First-principles data

Ti₂IrIn (P4/mmm) by r2SCAN meta-GGA => maximum magnon velocity v_max 44 km/s